formula  symmetry  system  theory  remark  result
MoSi2-type Ti2Pd  I4/mmm  Ru(Ti), 1 in 18  GAM  doubtful: it includes the strain energy of another functional's geometry  ΔE_sub 0.54 eV
B1 NdP  -  (001) face, 11.5 Å film  PBEsol  doubtful: the run may have ended in a false, metastable or unconverged electronic or spin state  workfunction 3.83 eV
TaO2F  Imma  V(F)^{0}, 32-atom cell, from the pure elements  r2SCAN  -  formation enthalpy 6.18 eV
NiSeS  R-3m  two-dimensional crystal, 2 layers  rVV10  -  electronic density of states near the Fermi level (within about 0.2 eV) 0.511 states/eV per atom